First-principles data

- Si, Be at an interstitial site (Beᵢ), charge +2, atom: Si with 4 Si at 2.38 Å and 1 Be at 2.40 Å, 2.4 Å from the defect: PBEsol ΔSCF on r²SCAN geometries (remark: such values missed their lab check; one k-point can split like atoms by about 0.3 eV; the frozen core may make Si's shifts 10 to 20% too large; less sure, as charge may have moved towards the hole) change in silicon 2p binding energy from its perfect-crystal value 0.87 eV
- sapphire (Al₂O₃), Al-site Mg (Mg_Al), charge -1, no free-carrier scattering, 1e20 defects/cm³: PBEsol (partly with r²SCAN force constants) + T-matrix and Boltzmann transport (remark: the same calculation in r2SCAN missed its lab check on dopants that give free carriers; the defect's scattering is probably a little low) average rate of phonon scattering by defects at 2 THz from bond-stiffness changes alone 0.048 ns⁻¹, average rate of phonon scattering by defects at 3 THz from bond-stiffness changes alone 0.25 ns⁻¹, average rate of phonon scattering by defects at 4 THz from bond-stiffness changes alone 0.91 ns⁻¹, average rate of phonon scattering by defects at 6 THz from bond-stiffness changes alone 8.4 ns⁻¹, average rate of phonon scattering by defects at 8 THz from bond-stiffness changes alone 31 ns⁻¹, average rate of phonon scattering by defects at 12 THz from bond-stiffness changes alone 68 ns⁻¹
- Ge (space group Fd-3m), Ga on Ge's site at the 90° Shockley partial, Burgers vector 1/6⟨112⟩, line along ⟨110⟩, glide plane (111), core structure: glide set, with the double-period reconstruction, one defect per 16.1 Å of line: HSE06 on r²SCAN geometries (remark: the same calculation in r2SCAN missed its lab check in Si; an electronic state is unsure) defect–dislocation binding energy for q = -1, positive for attraction 0.28 eV
- (0001)-cut slab of B4 (wurtzite, P63mc) GaN with 4 cationic layers and vacuum on both sides, 2×2 cell, with 3 × (OH⁻ added on the positive face and H⁺ added on the negative face) per 35 Å² cell: r²SCAN on r²SCAN+rVV10 geometries (remark: not checked against measurements; rough, as the bare film leaves this phase) H₂O adsorption energy per pair of charges placed on the faces, relative to the clean slab (negative if exothermic) -3.340 eV
- O impurity at the fcc Rh Σ9 (221)[11̄0] symmetric tilt GB, interstitial, 2.31 solute atoms per nm²: r²SCAN + Landauer transport (remark: this method missed its lab check on pure metals' clean boundaries; may not be converged) ΔγGB (specific resistance change from the clean GB) 0.049 fΩ m², area-specific resistance 0.454 fΩ m², mean electron reflectivity 50.6 %, Landauer conductance per unit area 1.115 ×10¹⁵ S/m²
- bare Ir(111), Cl atom (bonded to 3 Ir of the surface) of reacted WOCl4 (split into Cl3OW (on Ir) and Cl (on Ir)), coverage 0.98 per nm²: PBEsol ΔSCF on r²SCAN+rVV10 geometries (remark: not checked against measurements; other products may be lower) Cl 2p3/2 XPS chemical shift referenced to Cl bonded to W in the free WOCl₄ molecule after addition of the adsorbate-free surface's work function -1.52 eV
- amorphous Ta₂O₅ with 4.7 OH/nm², reaction Ru(chd)(CO)3 → Ru(chd)(CO)2* + CO (Ru(chd)(CO)3 = tricarbonyl(1,3-cyclohexadiene)ruthenium), 1.27 nm² cell: r²SCAN+rVV10 (remark: one patch of a glass that a learned potential made; the slab has a lower form) Ru–O separation at the saddle point for the bond that forms 2.58 Å, Ru–C separation at the saddle point for the bond that breaks 2.72 Å, minimum possible magnitude of the transition state's imaginary frequency 95 cm⁻¹, zero-point energy correction to the transition-state energy relative to the separated reactants -0.02 eV
- amorphous SiO2 with 4.1 OH per nm², reaction O-H* + O-Sn(NMe2)3* → (O)2Sn(NMe2)2* + HNMe2 (later ligand exchange; following O-H* + Sn(NMe2)4 → O-Sn(NMe2)3* + HNMe2; the grafted Sn is bonded to one O of the surface), 1.45 nm² cell: ωB97M-V//r²SCAN+rVV10 with a CCSD(T) cluster correction (remark: not checked against measurements; one patch of a glass that a learned potential made) net reaction energy to the desorbed, separated products 0.45 eV, surface reaction energy excluding product desorption -0.45 eV, energy cost of desorbing the gaseous product from the surface 0.91 eV
- H interstitial in low-density amorphous InGaZnO₄ (5.53 g/cm³), charge +1, as a hydroxyl whose O is bonded to Ga at 1.91 Å, Zn at 2.01 Å, In at 2.41 Å, with the next O 1.7 Å from H: DFT-r2SCAN (remark: a learned potential made the glass; this method's wavenumbers just missed their lab check) harmonic wavenumber of the O–H stretching mode 3064 cm⁻¹, R_O-H 0.996 Å, QB(H) 0.62 e
- the aqueous cleavage of the Si-O bond of Si(CH3)3-OH (a cluster model of a low-k organosilicate) by HF, 3 further explicit waters, etchant at 1 mol/L, direct path with no adduct: ωB97M-V/SMD//B3LYP-D4 (remark: this method missed its lab check) reactant-complex free energy at 25 °C, referenced to the free reactants 24.5 kJ mol⁻¹, ΔG(separated reactants → TS, 25 °C) for concerted Si–F formation and Si–O cleavage 97.5 kJ mol⁻¹, Gibbs free energy of the product complex relative to the separated reactants at 25 °C 1.5 kJ mol⁻¹
- a-Si₃N₄ with 4.3 NH₂/nm² and 4.3 NH/nm², reaction N-H* + Ru(tmm)(CO)3 → N-Ru(CO)3(tmm·H)* (Ru(tmm)(CO)3 = tricarbonyl(trimethylenemethane)ruthenium) at a full inhibitor layer of 2,2,6,6-tetramethyl-3,5-heptanedione (enol) (bound by Hthd + NH2* → C11H19O2* + NH3; 1.7 per nm²), less one molecule per cell,, 1.16 nm² cell, gas at 10 Pa: transition-state theory on optB88-vdW//r²SCAN+rVV10 (remark: not checked against measurements; from a constrained structure, not a true saddle; its edge-sharing tetrahedra may be unusually reactive; one patch of a glass that a learned potential made; the product can fall back, so it assumes a further step that takes 1 s; the reference layer relaxed to a lower form; the slab has a lower form; the true top may be higher; with estimated vibrations) base-10 logarithm of the per-site net rate in s⁻¹ at 150 °C, assuming no competing reactions -9.4, base-10 logarithm of the per-site net rate in s⁻¹ at 250 °C, assuming no competing reactions -10.2, base-10 logarithm of the per-site net rate in s⁻¹ at 350 °C, assuming no competing reactions -10.7
- cubic BP (space group No. 216), substitutional Si solute on the B site at a coherent (111) twin boundary, a rotation twin, charge +1: PBEsol on rescaled r²SCAN geometries (VASP) (remark: not checked against measurements; uncertain by about 0.005 eV from the potential step across the fault) dopant segregation energy at the site closest to the fault plane, taken from the side of the polar fault with the lower dopant energy, negative values meaning segregation is favored -0.047 eV
- otherwise clean Si(001)-2×1 with one Ge atom in the nearest like top site not bonded to the site, reaction SiH3* → SiH2* + H* (decomposition of an adsorbed fragment; the group's H moves to a surface Si atom that is three or more bonds from its site, and its Si atom bonds to a surface Ge atom that is two bonds from its site) at the two atoms of one dimer (Si-SiH3 and Si-H), 2.36 nm² cell: transition-state theory on HSE06-D3(BJ)//r²SCAN+rVV10 (remark: r2SCAN+rVV10 missed its lab check on barriers; a spin crossing wasn't calculated; a structure isn't fully relaxed) log10 k (k in s⁻¹) at 400 °C 5.5, log10 k (k in s⁻¹) at 600 °C 7.2, log10 k (k in s⁻¹) at 800 °C 8.2, log10 k (k in s⁻¹) at 1000 °C 8.9
- the gas-phase dissociative ionization e⁻ + AlCl(NHtBu) → AlCl⁺ + NHtBu + 2 e⁻: CCSD(T)//ωB97X-D3(BJ) (remark: not checked against measurements) 0 K thermochemical threshold energy 11.48 eV
- amorphous In-Ga-Zn oxide (In:Ga:Zn = 5:1:3), In atom (bonded to 6 O at 2.07 to 2.41 Å), defect-free, quenched sample 4: HSE06 on r²SCAN geometries (remark: such values missed their lab check, which had only other elements; a learned potential made the glass) quadrupole coupling constant C_Q of ¹¹⁵In -175 MHz
- the aqueous cleavage of the Ge-O bond of GeF3-OSiH3 (a cluster model of SiGe's oxide) by HF, 3 further explicit waters, etchant at 1 mol/L, an alternative to the lowest path found, associative path: LC-ωPBE-D3(BJ)/SMD//B3LYP-D4 (remark: this method missed its lab check; rough, as a constrained structure stands in for a saddle) Gibbs free energy of activation ΔG‡ at 25 °C for the greatest climb from the reactants or any previously reached minimum 41.5 kJ mol⁻¹